Calculated properties

1. Ba5O15Ta4 in P-3m1: r2SCAN elastic stiffness constant C11 252 GPa, elastic stiffness constant C12 83.6 GPa, elastic stiffness constant C13 73.0 GPa, elastic stiffness constant C33 194 GPa, elastic stiffness constant C44 55.0 GPa, elastic stiffness constant C14 16.3 GPa